DFT results

Formula, Symmetry, Method, Smallest first-neighbour distance of phosphorus [Å], Longest center-to-vertex distance in the P coordination polyhedron [Å]
monoclinic Al5 As2 Ga1 P4, "Cm, #8", DFT (r2SCAN), 2.359, 2.398
monoclinic P1 Sb2 Te3, "Cm, #8", r²SCAN+D3(BJ), 2.532, 3.099
monoclinic C7H5P, "Pc, #7", HSE06+D3, 1.715, 1.720
monoclinic As2 Nb3 P2 Ta1, "Cm, #8", DFT (r2SCAN), 2.526, 2.557
monoclinic P1 Sb3 Ti1, "Pm, #6", DFT (r2SCAN), 2.434, 2.823